DFT results

When aq. HO2⁻ oxidation of Ge(SiH3)(OH)2-SiH3 (Ge-Si bond, cluster model for SiGe) (with 6 extra water molecules treated explicitly, 1 mol L⁻¹ etchant, oxidation via a multistep mechanism) is calculated with PBE0-D3(BJ)/SMD//B3LYP-D4 (remark: this method missed its lab check), the Gibbs energy of the reactant complex relative to the separated reactants (25 °C) is 4.8 kJ/mol, the Gibbs energy of the first transition state relative to the separated reactants (Si-O forms, 25 °C) is 20.3 kJ/mol, the Gibbs energy of the intermediate relative to the separated reactants (with the bond whole, 25 °C) is 9.8 kJ/mol, the Gibbs energy of the second transition state relative to the separated reactants (Ge-O forms, Ge-Si breaks, O-O breaks and H transfer, 25 °C) is 20.9 kJ/mol and the Gibbs energy of the product complex relative to the separated reactants (25 °C) is -438.9 kJ/mol. When silicon-germanium bond oxidation by an aqueous etchant of H2O2 plus HCl in the Si(GeH3)(OH)2-GeH3 cluster used to model SiGe (stepwise oxidation mechanism, with 3 additional explicit waters, etchant as a preformed complex at 1 M) is calculated with PBE0-D3(BJ)/SMD//B3LYP-D4 (remark: this method missed its lab check), the Gibbs energy of the reactant complex relative to the separated reactants (25 °C) is 4.7 kJ/mol, the Gibbs energy of the first transition state relative to the separated reactants (Si-O forms and H transfer, 25 °C) is 58.8 kJ/mol, the Gibbs energy of the intermediate relative to the separated reactants (adduct, 25 °C) is 51.8 kJ/mol, the Gibbs energy of the second transition state relative to the separated reactants (Ge-O forms, Si-Ge breaks, O-O breaks and H transfer, 25 °C) is 78.8 kJ/mol and the Gibbs energy of the product complex relative to the separated reactants (25 °C) is -454.7 kJ/mol. When the aqueous cleavage of the Hf-O bond of Hf(OH)3-OTi(OH)3 (a cluster model of doped or mixed HfO2) by water (neat H₂O, hydrolytic route, 3 added explicit H₂O) is calculated with LC-ωPBE-D3(BJ)/SMD//B3LYP-D4 (remark: this method missed its lab check; includes the metal's uptake of water; the metal may hold too few waters; forms with a further bridge, which can be much lower, were left out), the Gibbs energy of the reactant complex relative to the separated reactants (25 °C) is -58.1 kJ/mol, the Gibbs energy of the transition state relative to the separated reactants (Hf-O breaks, 25 °C) is 16.4 kJ/mol and the Gibbs energy of the product complex relative to the separated reactants (25 °C) is -25.6 kJ/mol. When neutral Ge–Sn bond hydrolysis in GeH3–SnH3 (GeSn cluster model) in water (3 additional explicit water molecules, pure water, direct pathway without an adduct) is calculated with ωB97M-V/SMD//B3LYP-D4 (remark: this method missed its lab check), the Gibbs energy of the reactant complex relative to the separated reactants (25 °C) is 20.8 kJ/mol, the Gibbs energy of the intermediate relative to the separated reactants (with the bond broken and a new group on the center, 25 °C) is 132.7 kJ/mol, the Gibbs energy of the second transition state relative to the separated reactants (H transfer, 25 °C) is 140.6 kJ/mol and the Gibbs energy of the product complex relative to the separated reactants (25 °C) is 47.8 kJ/mol. We ran PBE0-D3(BJ)/SMD//B3LYP-D4 on the attack of HF2⁻ in water that breaks the Si-Si bond of Si(OSiH3)2(SiH3)-SiH3 (a model cluster for native-oxide-covered silicon) (associative pathway, 3 additional explicit waters, etchant concentration 1 mol/L) (remark: this method missed its lab check) and found that its Gibbs energy of the reactant complex relative to the separated reactants (25 °C) is 33.2 kJ/mol, its Gibbs energy of the first transition state relative to the separated reactants (Si-F forms, 25 °C) is 47.2 kJ/mol, its Gibbs energy of the first intermediate relative to the separated reactants (adduct, 25 °C) is 45.9 kJ/mol, its Gibbs energy of the second transition state relative to the separated reactants (Si-Si breaks, 25 °C) is 66.9 kJ/mol, its Gibbs energy of the second intermediate relative to the separated reactants (with the bond broken and a new group on the center, 25 °C) is 53.8 kJ/mol and its Gibbs energy of the third transition state relative to the separated reactants (2 H transfers, 25 °C) is 66.6 kJ/mol. When H3O⁺-mediated acid hydrolysis of Si(OH)3-Cl at the silicon–chlorine bond in aqueous media (associative pathway, 3 additional explicit waters, etchant concentration 1 mol/L) is calculated with ωB97M-V/SMD//B3LYP-D4 (remark: this method missed its lab check; probably too high, as the hydronium must stay beside the bond), the Gibbs energy of the reactant complex relative to the separated reactants (25 °C) is 32.2 kJ/mol, the Gibbs energy of the first transition state relative to the separated reactants (Si-O forms, 25 °C) is 64.6 kJ/mol, the Gibbs energy of the intermediate relative to the separated reactants (adduct, 25 °C) is 56.7 kJ/mol, the Gibbs energy of the second transition state relative to the separated reactants (Si-Cl breaks and H transfer, 25 °C) is 57.4 kJ/mol and the Gibbs energy of the product complex relative to the separated reactants (25 °C) is 28.2 kJ/mol. We ran ωB97M-V/C-PCM//B3LYP-D4 on the aqueous cleavage of the Si-O bond of Si(NHSiH3)(OSiH3)(OH)-OSiH3 (a cluster model of silicon oxynitride) by F⁻ (3 further explicit waters, etchant at 1 mol/L, associative path) (remark: this method missed its lab check) and found that its Gibbs energy of the reactant complex relative to the separated reactants (25 °C) is 25.2 kJ/mol, its Gibbs energy of the first transition state relative to the separated reactants (Si-F forms, 25 °C) is 34.8 kJ/mol, its Gibbs energy of the intermediate relative to the separated reactants (adduct, 25 °C) is 18.7 kJ/mol, its Gibbs energy of the second transition state relative to the separated reactants (Si-O breaks, 25 °C) is 62.4 kJ/mol and its Gibbs energy of the product complex relative to the separated reactants (25 °C) is 31.5 kJ/mol. When the aqueous cleavage of the Sn-O bond of Sn(OH)3-OIn(OH)2(H2O) (a cluster model of an oxide of In, Ga, Zn or Sn, such as IGZO or ITO) by oxalic acid (extra explicit waters: 3, etchant: 1 M, path: new group binds to the metal first) is calculated with PBE0-D3(BJ)/SMD//B3LYP-D4 (remark: this method missed its lab check; includes the metal's uptake of water; the metal may hold too few waters; forms with a further bridge, which can be much lower, were left out), the Gibbs energy of the reactant complex relative to the separated reactants (25 °C) is -26.0 kJ/mol, the Gibbs energy of the intermediate relative to the separated reactants (with the bond whole and a new group other than water on the metal, 25 °C) is -64.6 kJ/mol, the Gibbs energy of the second transition state relative to the separated reactants (Sn-O breaks, 25 °C) is -2.0 kJ/mol and the Gibbs energy of the product complex relative to the separated reactants (25 °C) is -19.3 kJ/mol. When NH4⁺-assisted Si–O cleavage by aqueous HF2⁻ in the Si(OH)3-OSi(OH)3 model of SiO2 (with 3 extra water molecules treated explicitly, 1 mol L⁻¹ preassembled etchant, via an associative pathway) is calculated with r2SCAN-D4/SMD//B3LYP-D4 (remark: this method missed its lab check), the Gibbs energy of the reactant complex relative to the separated reactants (25 °C) is -11.8 kJ/mol, the Gibbs energy of the first transition state relative to the separated reactants (Si-F forms, 25 °C) is 33.2 kJ/mol, the Gibbs energy of the first intermediate relative to the separated reactants (adduct, 25 °C) is 11.4 kJ/mol, the Gibbs energy of the second intermediate relative to the separated reactants (adduct, 25 °C) is 23.7 kJ/mol, the Gibbs energy of the third transition state relative to the separated reactants (Si-O breaks, 25 °C) is 28.1 kJ/mol and the Gibbs energy of the product complex relative to the separated reactants (25 °C) is -7.8 kJ/mol. When the aqueous cleavage of the Si-O bond of Si(NH2)(OH)2-OSiH3 (a cluster model of silicon oxynitride) by OH⁻ (3 further explicit waters, etchant at 1 mol/L, associative path) is calculated with ωB97M-V/C-PCM//B3LYP-D4 (remark: this method missed its lab check), the Gibbs energy of the reactant complex relative to the separated reactants (25 °C) is -6.1 kJ/mol, the Gibbs energy of the first transition state relative to the separated reactants (Si-O forms and H transfer, 25 °C) is 37.3 kJ/mol, the Gibbs energy of the intermediate relative to the separated reactants (adduct, 25 °C) is 8.5 kJ/mol, the Gibbs energy of the second transition state relative to the separated reactants (Si-O breaks, 25 °C) is 27.6 kJ/mol and the Gibbs energy of the product complex relative to the separated reactants (25 °C) is -16.0 kJ/mol. When water-induced silicon–oxygen bond rupture in a cluster model of P2O5–SiO2 glass, Si(OH)3-OPO(OH)2, in aqueous media (microsolvated by 3 additional waters, in pure water, associative channel) is calculated with ωB97M-V/C-PCM//B3LYP-D4 (remark: this method missed its lab check), the Gibbs energy of the reactant complex relative to the separated reactants (25 °C) is -16.5 kJ/mol, the Gibbs energy of the first intermediate relative to the separated reactants (adduct, 25 °C) is 23.5 kJ/mol, the Gibbs energy of the second transition state relative to the separated reactants (H transfer, 25 °C) is 34.1 kJ/mol, the Gibbs energy of the second intermediate relative to the separated reactants (adduct, 25 °C) is 18.1 kJ/mol, the Gibbs energy of the third transition state relative to the separated reactants (Si-O breaks, 25 °C) is 18.5 kJ/mol and the Gibbs energy of the product complex relative to the separated reactants (25 °C) is -12.9 kJ/mol. We ran ωB97M-V/SMD//B3LYP-D4 on the aqueous cleavage of the Ge-H bond of GeH(SiH3)F-H (a cluster model of SiGe) by HF2⁻ (3 further explicit waters, etchant at 1 mol/L, associative path) (remark: this method missed its lab check) and found that its Gibbs energy of the reactant complex relative to the separated reactants (25 °C) is 14.2 kJ/mol, its Gibbs energy of the intermediate relative to the separated reactants (adduct, 25 °C) is 13.8 kJ/mol, its Gibbs energy of the second transition state relative to the separated reactants (Ge-H breaks and H transfer, 25 °C) is 116.9 kJ/mol and its Gibbs energy of the product complex relative to the separated reactants (25 °C) is -12.9 kJ/mol. We ran ωB97M-V/SMD//B3LYP-D4 on the aqueous oxidation of the Ge-Ge bond of GeH2(GeH3)-GeH3 (a cluster model of germanium) by H2O2 with H3O⁺ (concerted oxidation pathway, 3 extra explicit waters, 1 mol L⁻¹ pre-associated etchant) (remark: this method missed its lab check) and found that its Gibbs energy of the reactant complex relative to the separated reactants (25 °C) is 19.2 kJ/mol and its Gibbs energy of the product complex relative to the separated reactants (25 °C) is -343.9 kJ/mol. We ran LC-ωPBE-D3(BJ)/SMD//B3LYP-D4 on the aqueous cleavage of the Si-N bond of Si(OH)3-NHSiH3 (a cluster model of silicon nitride) by water (helped by H2SO4) (3 further explicit waters, etchant at 1 mol/L, its parts already together, associative path) (remark: this method missed its lab check) and found that its Gibbs energy of the reactant complex relative to the separated reactants (25 °C) is 19.6 kJ/mol, its Gibbs energy of the intermediate relative to the separated reactants (adduct, 25 °C) is 2.9 kJ/mol, its Gibbs energy of the second transition state relative to the separated reactants (Si-N breaks and H transfer, 25 °C) is 28.3 kJ/mol and its Gibbs energy of the product complex relative to the separated reactants (25 °C) is -33.2 kJ/mol. When SiH(SiH3)2-H + NH3 (Si-H cleavage in water, Si cluster model) (1 M etchant, +3 explicit H2O, direct reaction, no adduct formed) is calculated with PBE0-D3(BJ)/SMD//B3LYP-D4 (remark: this method missed its lab check), the Gibbs energy of the reactant complex relative to the separated reactants (25 °C) is 28.1 kJ/mol, the Gibbs energy of the intermediate relative to the separated reactants (with the bond broken and a new group on the center, 25 °C) is 142.8 kJ/mol and the Gibbs energy of the product complex relative to the separated reactants (25 °C) is 22.2 kJ/mol. When the aqueous cleavage of the Si-N bond of SiF3-N(SiH3)2 (a cluster model of silicon nitride) by H2SO4 (3 further explicit waters, etchant at 1 mol/L, its parts already together, associative path) is calculated with ωB97M-V/C-PCM//B3LYP-D4 (remark: this method missed its lab check), the Gibbs energy of the reactant complex relative to the separated reactants (25 °C) is 35.6 kJ/mol, the Gibbs energy of the first intermediate relative to the separated reactants (adduct, 25 °C) is 47.2 kJ/mol, the Gibbs energy of the second transition state relative to the separated reactants (H transfer, 25 °C) is 50.7 kJ/mol, the Gibbs energy of the second intermediate relative to the separated reactants (adduct, 25 °C) is 31.7 kJ/mol, the Gibbs energy of the third intermediate relative to the separated reactants (adduct, 25 °C) is 27.8 kJ/mol and the Gibbs energy of the fourth transition state relative to the separated reactants (Si-O forms and H transfer, 25 °C) is 50.0 kJ/mol. We ran PBE0-D3(BJ)/SMD//B3LYP-D4 on the aqueous cleavage of the Si-O bond of Si(CH3)3-OSiH3 (a cluster model of a low-k organosilicate) by H3PO4 with H3O⁺ (3 further explicit waters, etchant at 1 mol/L, its parts already together, direct path with no adduct) (remark: this method missed its lab check) and found that its Gibbs energy of the reactant complex relative to the separated reactants (25 °C) is 18.6 kJ/mol, its Gibbs energy of the transition state relative to the separated reactants (Si-O forms, Si-O breaks and 2 H transfers, 25 °C) is 89.2 kJ/mol and its Gibbs energy of the product complex relative to the separated reactants (25 °C) is 13.0 kJ/mol. When the aqueous cleavage of the Si-Si bond of SiH(SiH3)2-SiH3 (a cluster model of silicon) by HF with HCl (3 further explicit waters, etchant at 1 mol/L, its parts already together, direct path with no adduct) is calculated with DLPNO-CCSD(T)/CBS//B3LYP-D4 plus ωB97M-V/SMD solvation (remark: this method missed its lab check), the Gibbs energy of the reactant complex relative to the separated reactants (25 °C) is 31.4 kJ/mol, the Gibbs energy of the transition state relative to the separated reactants (Si-F forms, Si-Si breaks and 2 H transfers, 25 °C) is 138.3 kJ/mol and the Gibbs energy of the product complex relative to the separated reactants (25 °C) is -45.2 kJ/mol. We ran PBE0-D3(BJ)/SMD//B3LYP-D4 on the aqueous cleavage of the Si-N bond of Si(NHSiH3)2(OH)-NHSiH3 (a cluster model of silicon nitride) by HCl (3 further explicit waters, etchant at 1 mol/L, its parts already together, associative path) (remark: this method missed its lab check) and found that its Gibbs energy of the reactant complex relative to the separated reactants (25 °C) is 1.0 kJ/mol, its Gibbs energy of the first transition state relative to the separated reactants (Si-Cl forms, 25 °C) is 46.4 kJ/mol, its Gibbs energy of the intermediate relative to the separated reactants (adduct, 25 °C) is 40.1 kJ/mol, its Gibbs energy of the second transition state relative to the separated reactants (Si-N breaks, 25 °C) is 52.7 kJ/mol and its Gibbs energy of the product complex relative to the separated reactants (25 °C) is 15.6 kJ/mol. When the silicon nitride wet-etch step in which aqueous HF with HCl breaks the Si-N bond of the model cluster Si(NH2)3-N(SiH3)2 (with 3 extra water molecules treated explicitly, 1 mol L⁻¹ preassembled etchant, via an associative pathway) is calculated with r2SCAN-D4/SMD//B3LYP-D4 (remark: this method missed its lab check), the Gibbs energy of the reactant complex relative to the separated reactants (25 °C) is -33.3 kJ/mol, the Gibbs energy of the first transition state relative to the separated reactants (Si-O forms, 25 °C) is -12.2 kJ/mol, the Gibbs energy of the first intermediate relative to the separated reactants (adduct, 25 °C) is -33.5 kJ/mol, the Gibbs energy of the second transition state relative to the separated reactants (2 H transfers, 25 °C) is -38.3 kJ/mol, the Gibbs energy of the second intermediate relative to the separated reactants (adduct, 25 °C) is -90.5 kJ/mol and the Gibbs energy of the third intermediate relative to the separated reactants (adduct, 25 °C) is -75.1 kJ/mol. When H2O2-mediated Si–O bond scission in the SiO2 model cluster Si(OH)F2-OSiH3 in water without cleavage of the etchant's O–O bond (associative pathway, 3 additional explicit waters, etchant concentration 1 mol/L) is calculated with PBE0-D3(BJ)/SMD//B3LYP-D4 (remark: this method missed its lab check), the Gibbs energy of the reactant complex relative to the separated reactants (25 °C) is 22.6 kJ/mol, the Gibbs energy of the first transition state relative to the separated reactants (Si-O forms and H transfer, 25 °C) is 43.4 kJ/mol, the Gibbs energy of the first intermediate relative to the separated reactants (adduct, 25 °C) is 40.6 kJ/mol, the Gibbs energy of the second transition state relative to the separated reactants (H transfer, 25 °C) is 64.8 kJ/mol, the Gibbs energy of the second intermediate relative to the separated reactants (adduct, 25 °C) is 66.3 kJ/mol and the Gibbs energy of the third transition state relative to the separated reactants (Si-O breaks, 25 °C) is 71.9 kJ/mol. We ran LC-ωPBE-D3(BJ)/SMD//B3LYP-D4 on the aqueous cleavage of the Ge-O bond of Ge(OH)3-OSiH3 (a cluster model of SiGe's oxide) by H2SO4 (3 further explicit waters, etchant at 1 mol/L, its parts already together, associative path) (remark: this method missed its lab check) and found that its Gibbs energy of the reactant complex relative to the separated reactants (25 °C) is 18.9 kJ/mol, its Gibbs energy of the first transition state relative to the separated reactants (Ge-O forms and H transfer, 25 °C) is 28.7 kJ/mol, its Gibbs energy of the first intermediate relative to the separated reactants (adduct, 25 °C) is 28.4 kJ/mol, its Gibbs energy of the second transition state relative to the separated reactants (H transfer, 25 °C) is 39.0 kJ/mol, its Gibbs energy of the second intermediate relative to the separated reactants (adduct, 25 °C) is 40.6 kJ/mol and its Gibbs energy of the third transition state relative to the separated reactants (H transfer, 25 °C) is 41.2 kJ/mol. We ran r2SCAN-D4/SMD//B3LYP-D4 on aqueous-phase scission of the germanium–oxygen bond in Ge(OH)3-OGeH3 (a molecular model for GeO2) by HF (associative pathway, 3 additional explicit waters, etchant concentration 1 mol/L) (remark: this method missed its lab check) and found that its Gibbs energy of the reactant complex relative to the separated reactants (25 °C) is 10.9 kJ/mol, its Gibbs energy of the first transition state relative to the separated reactants (Ge-F forms and 2 H transfers, 25 °C) is 33.1 kJ/mol, its Gibbs energy of the first intermediate relative to the separated reactants (adduct, 25 °C) is 7.9 kJ/mol, its Gibbs energy of the second intermediate relative to the separated reactants (adduct, 25 °C) is 3.8 kJ/mol, its Gibbs energy of the third transition state relative to the separated reactants (Ge-O breaks, 25 °C) is 22.6 kJ/mol and its Gibbs energy of the product complex relative to the separated reactants (25 °C) is 14.8 kJ/mol. When Ge-H bond breaking on germanium with H2O as the attacking species (Ge(GeH3)2(OH)-H cluster, aq.) (3 additional explicit water molecules, pure water, direct pathway without an adduct) is calculated with ωB97M-V/C-PCM//B3LYP-D4 (remark: this method missed its lab check), the Gibbs energy of the reactant complex relative to the separated reactants (25 °C) is 22.2 kJ/mol, the Gibbs energy of the transition state relative to the separated reactants (Ge-O forms, Ge-H breaks and 3 H transfers, 25 °C) is 175.6 kJ/mol and the Gibbs energy of the product complex relative to the separated reactants (25 °C) is 3.8 kJ/mol. We ran LC-ωPBE-D3(BJ)/SMD//B3LYP-D4 on HF-mediated hydrolytic cleavage of the Si–Si bond of the silicon model cluster Si(SiH3)F2-SiH3 in water (associative pathway, 3 additional explicit waters, etchant concentration 1 mol/L) (remark: this method missed its lab check) and found that its Gibbs energy of the reactant complex relative to the separated reactants (25 °C) is 32.8 kJ/mol, its Gibbs energy of the first transition state relative to the separated reactants (Si-O forms and H transfer, 25 °C) is 55.2 kJ/mol, its Gibbs energy of the first intermediate relative to the separated reactants (adduct, 25 °C) is 40.9 kJ/mol, its Gibbs energy of the second transition state relative to the separated reactants (Si-Si breaks, 25 °C) is 109.9 kJ/mol, its Gibbs energy of the second intermediate relative to the separated reactants (with the bond broken and a new group on the center, 25 °C) is 93.2 kJ/mol and its Gibbs energy of the third transition state relative to the separated reactants (4 H transfers, 25 °C) is 94.4 kJ/mol. We ran DLPNO-CCSD(T)/CBS//B3LYP-D4 plus ωB97M-V/SMD solvation on the aqueous cleavage of the Si-O bond of Si(CH=CH2)(OH)2-OSiH3 (a cluster model of a low-k film or a silane's monolayer) by F⁻ (associative pathway, 3 additional explicit waters, etchant concentration 1 mol/L) (remark: this method missed its lab check) and found that its Gibbs energy of the reactant complex relative to the separated reactants (25 °C) is 20.6 kJ/mol, its Gibbs energy of the first transition state relative to the separated reactants (Si-F forms, 25 °C) is 44.2 kJ/mol, its Gibbs energy of the intermediate relative to the separated reactants (adduct, 25 °C) is 35.9 kJ/mol, its Gibbs energy of the second transition state relative to the separated reactants (Si-O breaks, 25 °C) is 63.5 kJ/mol and its Gibbs energy of the product complex relative to the separated reactants (25 °C) is 33.0 kJ/mol. When aqueous-phase scission of the silicon–oxygen bond in Si(OSiH3)(OH)2-OSiH3 (a molecular model for SiO2) by H3PO4 (associative pathway, 3 additional explicit waters, etchant concentration 1 mol/L) is calculated with PBE0-D3(BJ)/SMD//B3LYP-D4 (remark: this method missed its lab check), the Gibbs energy of the reactant complex relative to the separated reactants (25 °C) is 15.2 kJ/mol, the Gibbs energy of the first intermediate relative to the separated reactants (adduct, 25 °C) is 48.7 kJ/mol, the Gibbs energy of the second transition state relative to the separated reactants (H transfer, 25 °C) is 62.7 kJ/mol, the Gibbs energy of the second intermediate relative to the separated reactants (adduct, 25 °C) is 63.9 kJ/mol and the Gibbs energy of the product complex relative to the separated reactants (25 °C) is 18.1 kJ/mol. We ran PBE0-D3(BJ)/SMD//B3LYP-D4 on the Si–O bond-breaking reaction of the SiO2 model cluster Si(OH)2F-OSiH3 with HF and HCl in water (with 3 extra water molecules treated explicitly, 1 mol L⁻¹ preassembled etchant, via an associative pathway) (remark: this method missed its lab check) and found that its Gibbs energy of the reactant complex relative to the separated reactants (25 °C) is 11.1 kJ/mol, its Gibbs energy of the first transition state relative to the separated reactants (Si-F forms and H transfer, 25 °C) is 48.9 kJ/mol, its Gibbs energy of the first intermediate relative to the separated reactants (adduct, 25 °C) is 27.4 kJ/mol, its Gibbs energy of the second transition state relative to the separated reactants (H transfer, 25 °C) is 34.5 kJ/mol, its Gibbs energy of the second intermediate relative to the separated reactants (adduct, 25 °C) is 37.1 kJ/mol and its Gibbs energy of the product complex relative to the separated reactants (25 °C) is 4.8 kJ/mol. We ran ωB97M-V/SMD//B3LYP-D4 on the aqueous cleavage of the Ge-Sn bond of GeH3-SnH3 (a cluster model of GeSn) by OH⁻ (3 further explicit waters, etchant at 1 mol/L, direct path with no adduct) (remark: this method missed its lab check) and found that its Gibbs energy of the reactant complex relative to the separated reactants (25 °C) is 30.1 kJ/mol, its Gibbs energy of the first transition state relative to the separated reactants (Ge-O forms and Ge-Sn breaks, 25 °C) is 74.9 kJ/mol, its Gibbs energy of the intermediate relative to the separated reactants (with the bond broken and a new group on the center, 25 °C) is 53.7 kJ/mol, its Gibbs energy of the second transition state relative to the separated reactants (H transfer, 25 °C) is 106.2 kJ/mol and its Gibbs energy of the product complex relative to the separated reactants (25 °C) is 43.6 kJ/mol. When HF2⁻-induced Si–Si bond breaking in SiH(OSiH3)2–SiH3 in water (cluster model for native silicon oxide) (associative pathway, 3 additional explicit waters, etchant concentration 1 mol/L) is calculated with r2SCAN-D4/SMD//B3LYP-D4 (remark: this method missed its lab check), the Gibbs energy of the reactant complex relative to the separated reactants (25 °C) is 32.8 kJ/mol, the Gibbs energy of the first intermediate relative to the separated reactants (adduct, 25 °C) is 30.0 kJ/mol, the Gibbs energy of the second intermediate relative to the separated reactants (with the bond broken and a new group on the center, 25 °C) is 40.2 kJ/mol, the Gibbs energy of the third transition state relative to the separated reactants (2 H transfers, 25 °C) is 44.5 kJ/mol and the Gibbs energy of the product complex relative to the separated reactants (25 °C) is -115.8 kJ/mol. We ran PBE0-D3(BJ)/SMD//B3LYP-D4 on the aqueous cleavage of the Si-Br bond of SiH3-Br by water (helped by HF) (3 further explicit waters, etchant at 1 mol/L, associative path) (remark: this method missed its lab check) and found that its Gibbs energy of the reactant complex relative to the separated reactants (25 °C) is 29.3 kJ/mol, its Gibbs energy of the intermediate relative to the separated reactants (adduct, 25 °C) is 14.3 kJ/mol, its Gibbs energy of the second transition state relative to the separated reactants (Si-Br breaks and 2 H transfers, 25 °C) is 14.3 kJ/mol and its Gibbs energy of the product complex relative to the separated reactants (25 °C) is -12.2 kJ/mol. When neutral Si–N bond hydrolysis in Si(OH)3–NHSi(CH3)3 (SiCN cluster model) in water (microsolvated by 3 additional waters, in pure water, associative channel) is calculated with LC-ωPBE-D3(BJ)/SMD//B3LYP-D4 (remark: this method missed its lab check), the Gibbs energy of the reactant complex relative to the separated reactants (25 °C) is 12.7 kJ/mol, the Gibbs energy of the first transition state relative to the separated reactants (Si-O forms and 2 H transfers, 25 °C) is 81.5 kJ/mol, the Gibbs energy of the intermediate relative to the separated reactants (adduct, 25 °C) is 17.0 kJ/mol, the Gibbs energy of the second transition state relative to the separated reactants (Si-N breaks, 25 °C) is 28.8 kJ/mol and the Gibbs energy of the product complex relative to the separated reactants (25 °C) is -18.9 kJ/mol.